Q: What does HSE06 + SOC give for the junction between Ga0.625In0.375As and Al0.5In0.5P, pseudomorphic on Al0.5In0.5P(001)?
A: The electron barrier from the first layer into the second is 0.484 eV, the hole barrier from the first layer into the second is 0.896 eV, the theoretical first layer's gap is 0.811 eV and the theoretical second layer's gap is 2.19 eV.

Q: What does HSE06 + SOC give for the junction between Cd0.875Zn0.125Se and Zn0.5Mg0.5Se0.5Te0.5, pseudomorphic on Zn0.25Cd0.75Se(001)?
A: The electron barrier from the first layer into the second is 1.13 eV, the hole barrier from the first layer into the second is -0.205 eV, the theoretical first layer's gap is 1.44 eV and the theoretical second layer's gap is 2.36 eV.

Q: What does a dielectric-dependent hybrid + SOC give for the junction between β-Ga2O3 and β-Al0.25In0.25Ga1.5O3, pseudomorphic on β-Ga2O3(010)?
A: The electron barrier from the first layer into the second is 0.00390 eV, the theoretical first layer's gap is 5.04 eV and the theoretical second layer's gap is 5.02 eV.

Q: What does HSE06 + SOC give for Zn0.3125Cd0.6875Se/MgSe on ZnTe(001)?
A: The electron barrier from the first layer into the second is 1.09 eV, the hole barrier from the first layer into the second is 0.812 eV, the theoretical first layer's gap is 1.48 eV and the theoretical second layer's gap is 3.39 eV.

Task: estimate the HSE06 + SOC result for the junction between Ga0.875In0.125As and GaSb0.3125As0.6875, pseudomorphic on GaAs(001).
Answer: electron barrier from the first layer into the second 0.223 eV, hole barrier from the first layer into the second -0.404 eV, theoretical first layer's gap 1.09 eV and theoretical second layer's gap 0.909 eV

Task: estimate the HSE06 + SOC result for the junction between In0.75Ga0.25As0.4375P0.5625 and In0.5Al0.5As0.5P0.5, pseudomorphic on InP(001).
Answer: electron barrier from the first layer into the second 0.591 eV, hole barrier from the first layer into the second 0.186 eV, theoretical first layer's gap 0.999 eV and theoretical second layer's gap 1.78 eV

Q: What does HSE06 + SOC give for the junction between Ga0.875In0.125N and Ga0.5Al0.5N, pseudomorphic on GaN(0001)?
A: The electron barrier from the first layer into the second is 0.907 eV, the theoretical first layer's gap is 2.75 eV and the theoretical second layer's gap is 4.12 eV.

Q: What does HSE06 + SOC give for the junction between Cd0.6875Zn0.3125Te and MgTe0.8125Se0.1875, pseudomorphic on Zn0.375Cd0.625Te(001)?
A: The electron barrier from the first layer into the second is 0.666 eV, the hole barrier from the first layer into the second is 0.804 eV, the theoretical first layer's gap is 1.40 eV and the theoretical second layer's gap is 2.87 eV.

Q: What does HSE06 + SOC give for the junction between Al0.1875In0.8125As and AlSb, pseudomorphic on In0.875Al0.125As(001)?
A: The electron barrier from the first layer into the second is 1.04 eV, the hole barrier from the first layer into the second is -0.385 eV, the theoretical first layer's gap is 0.676 eV and the theoretical second layer's gap is 1.33 eV.

Task: estimate the a dielectric-dependent hybrid + SOC result for the junction between LaScO3 and SrSnO3, pseudomorphic on PbHfO3(001) (remark: this method failed a lab check: barrier for electrons).
Answer: electron barrier from the first layer into the second -2.63 eV

Task: estimate the HSE06 + SOC result for In0.9375Ga0.0625As/Al0.875Ga0.125As0.375Sb0.625 on In0.875Al0.125As(001).
Answer: electron barrier from the first layer into the second 1.16 eV, hole barrier from the first layer into the second -0.0769 eV, theoretical first layer's gap 0.322 eV and theoretical second layer's gap 1.40 eV

Q: What does a dielectric-dependent hybrid + SOC give for the junction between β-Al0.25In0.25Ga1.5O3 and β-Al1.25In0.25Ga0.5O3, pseudomorphic on β-Al0.5Ga1.5O3(−201)?
A: The electron barrier from the first layer into the second is 0.664 eV, the theoretical first layer's gap is 5.12 eV and the theoretical second layer's gap is 6.02 eV.

Task: estimate the a dielectric-dependent hybrid + SOC result for the junction between La0.5Bi0.5Al0.25Sc0.75O3 and KTaO3, pseudomorphic on SrTiO3(001) (remark: this method failed a lab check: barrier for electrons).
Answer: electron barrier from the first layer into the second -0.980 eV

Q: What does HSE06 + SOC give for the junction between Ge0.9375Si0.0625 and Sn0.125Ge0.875, pseudomorphic on Ge(001)?
A: The electron barrier from the first layer into the second is -0.0833 eV, the hole barrier from the first layer into the second is -0.294 eV and the theoretical first layer's gap is 0.760 eV.

Task: estimate the HSE06 + SOC result for In0.6875Ga0.3125As/GaSb on In0.625Al0.375As(001).
Answer: electron barrier from the first layer into the second 0.981 eV, hole barrier from the first layer into the second -0.757 eV, theoretical first layer's gap 0.464 eV and theoretical second layer's gap 0.688 eV

Task: estimate the HSE06 + SOC result for In0.25Ga0.75As0.75Sb0.25/GaAs0.4375Sb0.5625 on InP(001).
Answer: electron barrier from the first layer into the second 0.326 eV, hole barrier from the first layer into the second -0.168 eV, theoretical first layer's gap 0.534 eV and theoretical second layer's gap 0.693 eV

Q: What does HSE06 + SOC give for the junction between MgS and MgSe0.75S0.25, pseudomorphic on GaAs(110)?
A: The electron barrier from the first layer into the second is -0.0985 eV, the hole barrier from the first layer into the second is -0.863 eV, the theoretical first layer's gap is 4.53 eV and the theoretical second layer's gap is 3.57 eV.

Q: What does HSE06 + SOC give for the junction between InAs and AlSb0.875As0.125, pseudomorphic on GaSb(110)?
A: The electron barrier from the first layer into the second is 1.41 eV, the hole barrier from the first layer into the second is -0.144 eV, the theoretical first layer's gap is 0.253 eV and the theoretical second layer's gap is 1.52 eV.

Task: estimate the HSE06 + SOC result for the junction between Ge and Ge0.125Si0.875, pseudomorphic on Ge0.125Si0.875(001).
Answer: electron barrier from the first layer into the second -0.370 eV, hole barrier from the first layer into the second 0.921 eV, theoretical first layer's gap 0.520 eV and theoretical second layer's gap 1.07 eV

Task: estimate the a dielectric-dependent hybrid + SOC result for the junction between CaSnO3 and LaScO3, pseudomorphic on LaScO3(001) (remark: this method failed a lab check: barrier for electrons).
Answer: electron barrier from the first layer into the second 2.33 eV

Q: What does HSE06 + SOC give for the junction between In0.375Ga0.625As0.8125P0.1875 and Al0.3125Ga0.6875As0.75P0.25, pseudomorphic on GaAs(001)?
A: The electron barrier from the first layer into the second is 0.548 eV, the hole barrier from the first layer into the second is 0.294 eV, the theoretical first layer's gap is 1.04 eV and the theoretical second layer's gap is 1.88 eV.

Task: estimate the HSE06 + SOC result for InAs/In0.25Al0.75As0.375Sb0.625 on AlSb(001).
Answer: electron barrier from the first layer into the second 1.24 eV, hole barrier from the first layer into the second -0.107 eV, theoretical first layer's gap 0.175 eV and theoretical second layer's gap 1.31 eV

Q: What does HSE06 + SOC give for the junction between InAs and InP0.375As0.625, pseudomorphic on InP(001)?
A: The electron barrier from the first layer into the second is 0.181 eV, the hole barrier from the first layer into the second is 0.197 eV, the theoretical first layer's gap is 0.319 eV and the theoretical second layer's gap is 0.697 eV.

Task: estimate the HSE06 + SOC result for Zn0.375Cd0.625Se/Zn0.5625Cd0.4375S0.4375Se0.5625 on InP(001).
Answer: electron barrier from the first layer into the second 0.202 eV, hole barrier from the first layer into the second 0.148 eV, theoretical first layer's gap 1.62 eV and theoretical second layer's gap 1.97 eV

Task: estimate the HSE06 + SOC result for the junction between ZnO and Zn0.625Mg0.375O, pseudomorphic on Cd0.24Zn0.76O(10−10).
Answer: electron barrier from the first layer into the second 0.493 eV, theoretical first layer's gap 2.32 eV and theoretical second layer's gap 3.10 eV

Task: estimate the HSE06 + SOC result for In0.375Ga0.625As0.0625Sb0.9375/In0.0625Al0.25Ga0.6875Sb on In0.125Al0.875Sb(001).
Answer: electron barrier from the first layer into the second 0.353 eV, hole barrier from the first layer into the second 0.0938 eV, theoretical first layer's gap 0.246 eV and theoretical second layer's gap 0.693 eV

Task: estimate the HSE06 + SOC result for the junction between Ga0.5In0.5As and In0.8125Ga0.1875As0.375P0.625, pseudomorphic on InP(001).
Answer: electron barrier from the first layer into the second 0.165 eV, hole barrier from the first layer into the second 0.238 eV, theoretical first layer's gap 0.652 eV and theoretical second layer's gap 1.05 eV

Q: What does HSE06 + SOC give for the junction between In0.5Ga0.5As0.75P0.25 and Ga0.5Al0.5As, pseudomorphic on GaAs(001)?
A: The electron barrier from the first layer into the second is 0.601 eV, the hole barrier from the first layer into the second is 0.325 eV, the theoretical first layer's gap is 1.03 eV and the theoretical second layer's gap is 1.96 eV.

Task: estimate the HSE06 + SOC result for the junction between Ga0.1875In0.8125As and Al0.8125Ga0.1875As0.5625Sb0.4375, pseudomorphic on InP(001).
Answer: electron barrier from the first layer into the second 1.02 eV, hole barrier from the first layer into the second 0.104 eV, theoretical first layer's gap 0.421 eV and theoretical second layer's gap 1.55 eV

Task: estimate the HSE06 + SOC result for In0.1875Ga0.8125As0.0625Sb0.9375/Al0.8125Ga0.1875As0.0625Sb0.9375 on GaSb(001).
Answer: electron barrier from the first layer into the second 0.612 eV, hole barrier from the first layer into the second 0.440 eV, theoretical first layer's gap 0.380 eV and theoretical second layer's gap 1.43 eV

Q: What does a dielectric-dependent hybrid + SOC give for the junction between NaSbO3 and AgTaO3, pseudomorphic on LaGaO3(001) (remark: this method failed a lab check: barrier for electrons)?
A: The electron barrier from the first layer into the second is 1.23 eV.

Task: estimate the HSE06 + SOC result for Si0.25Ge0.75/Si0.90625Ge0.09375 on Si(001).
Answer: electron barrier from the first layer into the second -0.247 eV, hole barrier from the first layer into the second 0.685 eV, theoretical first layer's gap 0.608 eV and theoretical second layer's gap 1.05 eV